Computed values

orthorhombic Al5Pd6 (space group Immm) by v2-sregTM -> electronic density of states near the Fermi level (within about 0.4 eV) 0.370 states/eV per atom
tetragonal Ag2AsBaBi (space group P4/nmm), (100) facet, 7.0-Å-thick slab by r²SCAN (remark: doubtful) -> electronic density of states near the Fermi level (within about 0.2 eV) 0.527 states/eV per atom
monoclinic MgO3Sn2 (space group C2/m) by r2SCAN-L -> median photon energy of the optical transitions 4.861 eV
trigonal AgCu2 (space group P3_112), (0001) facet, 13.0-Å-thick slab by r²SCAN -> specific surface energy 1.2 J/m²
tetragonal HfSiTa (space group I4/mmm), (001) facet, 21.7-Å-thick slab by HSE06 (remark: doubtful: it includes the strain energy of another functional's geometry) -> specific surface energy 2.1 J/m²
tetragonal CrIr (space group P4/mmm), (110) facet, 13.1-Å-thick slab by TASK (remark: doubtful: the run may have ended in a false, metastable or unconverged electronic or spin state) -> work function φ 4.5 eV
triclinic FSe2 (space group P1), substitutional Cl impurity at the Se site (Cl_Se) (site 4 of 4), doped with 12.5% chlorine by r2SCAN+D3(BJ) -> avg. dopant–NN distance (2 neighbors) 2.777 angstrom, relative change in volume per atom 1.532 %
HfCrP (space group Pnma), (001) surface, 7.5 Å film by vdW-DF-cx -> work function φ 3.8 eV
cubic Fe2Gd (space group Fd-3m), neutral C in an interstitial position (C_i), Fe-rich environment, 24 atoms per supercell by PET-OMat-S (machine-learned potential) -> E_f -0.7 eV
LaNiFeAl2 (space group P4/nmm) by MGGAC -> net spin moment 0.4 μB per atom
monoclinic CoFe2Pt3 (space group P2/m), (001) facet, 13.0-Å-thick slab by r²SCAN -> specific surface energy 1.9 J/m²
tetragonal SrTe3 (space group P-42_1m), substitutional Br impurity at the Te site (Br_Te) (4-fold site), 1 of 24 replaced by PBEsol -> lattice parameter a 7.760 angstrom, unit-cell parameter c 4.199 angstrom, avg. dopant–NN distance (4 neighbors) 3.437 angstrom, relative change in volume per atom 1.191 %
monoclinic AlCo2NiPt2 (space group C2/m), (010) facet, 7.4-Å-thick slab by vdW-DF-cx -> electronic density of states near the Fermi level (within about 0.2 eV) 1.323 states/eV per atom, spin polarisation of the electronic states near the Fermi level -62.76 %, maximum local spin moment 1.766 μB
orthorhombic S2SnSr (space group Pmn2_1), (100) facet, 8.3-Å-thick slab by WC -> electron affinity χ 3.2 eV
Ba2Mg4Te5S (space group C2) by HSE06 -> energy of mixing ΔE_mix (reference states: BaMg2S3 and BaMg2Te3, both in space group Immm) 17.16 meV atom⁻¹
tetragonal Al3MnSc4 (space group P4/mmm) by PBEsol+DMFT -> largest lasting magnetic moment of any d shell in the paramagnetic regime 3.136 μB, largest equal-time local magnetic moment of any d shell 3.393 μB
Pt2Se8SnTi, substitutional Fe impurity at the Pt site (Fe_Pt) (site 1 of 2) in a sheet, 1 of 6 replaced by r²SCAN -> net μ_spin per cell 2 μB, maximum local spin moment 2.172 μB
rhombohedral GaIr3La2 (space group R-3m) by vdW-DF3-opt1 -> electronic density of states near the Fermi level (within about 0.4 eV) 0.541 states/eV per atom
Pt3Al (space group P4/mbm), Li substituting for Al, 1 in 8 by SG4 -> electronic density of states near the Fermi level (within about 0.4 eV) 0.592 states/eV per atom
orthorhombic CaNaO4V (space group Cmcm), substitutional Mo impurity at the vanadium site (Mo_V), 1 of 4 replaced by r²SCAN (remark: doubtful) -> maximum local spin moment 0.491 μB
orthorhombic ruthenium diboride, substitutional Li impurity at the Ru site (Li_Ru), 1 of 8 replaced by r²SCAN -> lattice parameter a 2.835 angstrom, unit cell dimension b 4.614 angstrom, unit-cell parameter c 4.054 angstrom, avg. dopant–NN distance (8 neighbors) 2.205 angstrom, relative change in volume per atom -1.409 %
hexagonal AgInSr (space group P-62m), (10-10) facet, 13.5-Å-thick slab by vdW-DF-cx -> electronic density of states near the Fermi level (within about 0.2 eV) 0.580 states/eV per atom
monoclinic Pb5S2Se3 (space group C2/m), substitutional Al impurity at the Pb site (Al_Pb) (next to 6 Se), 1 of 15 replaced by BLYP -> theoretical largest gap near E_F 0.739 eV, theoretical energy of the lowest unoccupied state relative to the highest occupied state 0.000 eV
monoclinic Co2Ni3Pt5 (space group C2/m), (100) facet, 16.3-Å-thick slab by PBEsol -> average nearest-neighbor distance 2.559 angstrom, film thickness t from the outermost nuclear positions 15.20 angstrom, minimum nearest-neighbour distance 2.447 angstrom